crystal & symmetry & system & method & remark & result \\
\hline
Cs$_2$MoCl$_4$Br$_2$ & I4/mmm & potassium substituting for cesium, 1 in every 8 substituted & HSE06 hybrid DFT & doubtful & theoretical largest energy gap near the Fermi level 1.402 eV \\
Ti$_2$AgAl$_3$ & R$\bar{3}$m & neutral aluminum vacancy, cell size N$_{atoms}$ = 24 & HSE06 hybrid DFT & - & D(E) averaged from about 0.4 eV below to about 0.4 eV above E$_F$ 0.381 states/eV per atom; spin polarization near the Fermi level -27.05 % \\
ZrFeH & Pmma & - & r²SCAN+rVV10 & doubtful: the cells may be in different spin or electronic states, so their differences needn't come from the stated change & cell volume per atom 11.6 Å3/atom \\
LuZn$_2$ & Imma & (110) surface plane, 7.3 Å thick film & HISS & - & theoretical E$_g$ 0.00 eV \\